DFT results

H* on Mo(321) with 9.0 pre-adsorbed CO* per nm², cell cross-section 1.11 nm^2; rev-vdW-DF2 (remark: the layer has a lower arrangement that the search missed; the search may have missed a lower arrangement of the layer); nearest surface Mo distance from adsorbate H 1.92 Å